{"compound": "SnSi3Ge4", "space_group": "C2", "system": "Ga substituting for Si (site 3 of 3), 1 in 12", "method": "PBEsol", "substitution energy [eV]": 0.04}
{"compound": "Sc2ZnSnO6", "space_group": "R3", "system": "N substituting for O (site 2 of 2), 16.7% N", "method": "PBE", "net spin magnetisation per cell [Bohr magnetons]": 1, "maximum spin magnetic moment on a single atom [Bohr magnetons]": 0.600}
{"compound": "tungsten molybdenum selenide (WMo2Se6)", "space_group": "#8", "system": "S atom occupying a Se lattice site (SSe) (site 4 of 6), substitution level 1/18", "method": "HSE06", "theoretical largest gap near E_F [eV]": 1.286, "theoretical HOMO-LUMO gap [eV]": 1.286}
{"compound": "ordered TiTa0.5Nb0.5Ni2Al4", "space_group": "#42", "method": "PBE", "mean atomic volume [Å³ per atom]": 14.7}
{"compound": "SiO2", "space_group": "C2", "system": "Al substituting for Si (site 2 of 4), 25% Al", "method": "LDA", "net spin magnetisation per cell [Bohr magnetons]": 1, "maximum spin magnetic moment on a single atom [Bohr magnetons]": 0.159}
{"compound": "GeSi5", "space_group": "#2", "system": "neutral Si vacancy (VSi) (site 5 of 5), 24-atom simulation cell, Si-rich chemical potentials", "method": "r2SCAN", "remark": "doubtful: it includes the strain energy of another functional's geometry", "formation energy [eV]": 3.29}
{"compound": "CdI2-type hafnium(IV) selenide", "system": "two-dimensional (2D) nanosheet, 4L", "method": "MACE-MPA-0+D3(BJ) (machine-learned potential)", "energy of cleavage [J/m^2]": 0.49}
{"compound": "ordered Hf0.5Zr0.5(11-20) slab", "space_group": "#187", "system": "4.8 Å thick", "method": "PBE", "DOS near E_F (about ±0.2 eV) [states/eV per atom]": 1.267}
{"compound": "iron cobalt nickel oxide (Fe2CoNi3O8)", "space_group": "#166", "method": "PBEsol", "remark": "doubtful", "mean atomic volume [Å³ per atom]": 9.5}
{"compound": "O3-NaCoO2", "space_group": "R-3m", "system": "(11-20) surface, 5.9 Å film", "method": "PBE", "E_vac − E_CBM [eV]": 3.35}
{"compound": "titanium niobium nitride (Ti4NbN5)", "space_group": "#71", "method": "PET-OMat-S (machine-learned potential)", "remark": "without LO-TO splitting", "maximum zone-center phonon frequency (no LO-TO splitting) [cm^-1]": 561}
{"compound": "ordered InSe0.5S0.5", "space_group": "#160", "system": "two-dimensional (2D) nanosheet, 1L", "method": "PBE0@PBE", "theoretical band-gap energy [eV]": 3.21}